* tI32-BaGe3, substitutional calcium impurity at the barium site (Ca_Ba) (12-fold site), 1 in 8: DFT-HSE06 (remark: doubtful: it includes the strain energy of another functional's geometry) substitution energy 0.6 eV
* orthorhombic MnAl6, substitutional antimony impurity at the aluminum site (Sb_Al) (site 1 of 3), 1 in 24: optB86b-vdW density of states within about 0.4 eV of the Fermi level 0.309 states/eV per atom
* rock-salt TiN [Fm-3m], Ni substituting for Ti, 1 in 16: PET-OMat-S (machine-learned potential) substitution energy 4.7 eV
* ScInS3 [Cmc21], sheet, 2 layers: TM hole mass (harmonic mean over directions) 1.254 m_e
* Pd3Bi [Pmma], (100) surface, 21.1 Å film: HSE12 calculated band gap 0.0 eV
* Pd7SnGe2 [I4/mmm], (100) surface, 8.0 Å film: mBEEF density of states within about 0.2 eV of the Fermi level 0.432 states/eV per atom
* Nb2V2C3 [C2/m]: DFT-PBEsol (remark: without LO-TO splitting) top optical phonon 721 cm-1
* Sc6FeZn5 [Immm]: MACE-MPA-0 (machine-learned potential) lowest optical phonon at the zone centre (negative if imaginary) 54.12 cm⁻¹
* Sc3Ge4 [Cmcm]: DFT (LDA) density of states within about 0.4 eV of the Fermi level 0.375 states/eV per atom
* SnS [P2_1/m]: r²SCAN+rVV10 lattice constant a 4.252 Å, lattice constant b 4.014 Å, lattice constant c 5.974 Å
* Rh5Zn, (101)-oriented film, about 10 Å thick ({331} on the underlying cubic axes), with Pt for the outermost Rh: HSE12s calculated band gap 0.0 eV
* Ca2VO3 [Immm]: DFT-HSE06 lattice constant a 3.267 Å, lattice constant b 4.636 Å, lattice constant c 9.765 Å